Computed values

Compound, Space group, System, Method, Theoretical Kane energy parameter of the lowest vertical band-to-band transition [eV]
ThTeF2, "Pmmn, orthorhombic", "gap: HSE06, wavelength: 500, thickness: 500", r²SCAN+D4, 0.00
Ruddlesden-Popper SrLa2Al2O7, I4/mmm, "gap: HSE06, wavelength: 589, thickness: 500", r2SCAN, 0.21
ordered Mg0.25Cd0.75Cl2, "R-3m, rhombohedral", "gap: HSE06, wavelength: 589, thickness: 500", r²SCAN+rVV10, 0.00
Bi2LaO4I, "P4/mmm, tetragonal", "gap: HSE06, wavelength: 589, thickness: 500", r²SCAN+D4, 4.38